First-principles data

DFT-HSE06 gives C-site O neighboring a C vacancy (OC–VC) in 4H-SiC (space group P6<sub>3</sub>mc) (in its lowest form at each charge) (remark: not checked against measurements) a (2+/1+) charge transition level above the VBM of 1.34 eV, a rate of change with pressure of E<sub>T</sub> − E<sub>V</sub> for the (+2/+1) level of -4 meV/GPa and a pressure derivative of the (+2/+1) level depth below the conduction-band minimum of 7 meV/GPa. DFT-HSE06 gives an O interstitial neighboring an O interstitial (O<sub>i</sub>–O<sub>i</sub>) in baddeleyite-type HfO<sub>2</sub> (in its lowest form at each charge) (remark: not checked against measurements) a (2+/1+) charge transition level above the VBM of 1.15 eV, a rate of change with pressure of E<sub>T</sub> − E<sub>V</sub> for the (+2/+1) level of 0 meV/GPa and a pressure derivative of the (+2/+1) level depth below the conduction-band minimum of 0 meV/GPa. r2SCAN+rVV10 gives N adatom on a freestanding 2H-MoS<sub>2</sub> monolayer (remark: the same atoms are lower as another defect; such values missed their lab check) a (1+/0) charge transition level above the VBM of 0.17 eV, a (1+/0) charge transition level below the CBM of 1.60 eV, an ε(+1/0) − E<sub>vac</sub> of -5.99 eV, a (0/1-) charge transition level above the VBM of 1.24 eV, a (0/1-) charge transition level below the CBM of 0.52 eV and an ε(0/-1) − E<sub>vac</sub> of -4.92 eV. G₀W₀@r2SCAN + r2SCAN relaxation energies predicts that interstitial Al in α-Si3N4 (space group P31c) (remark: a lower state may be missing; the guest may have taken a host atom's site; the host's gap may be too narrow; not converged with the cell's size; not checked against measurements) has a (2+/1+) charge transition level above the VBM of 2.32 eV, a (1+/0) charge transition level above the VBM of 3.73 eV, a (0/1-) charge transition level above the VBM of 4.28 eV and a (1-/2-) charge transition level above the VBM of 5.32 eV.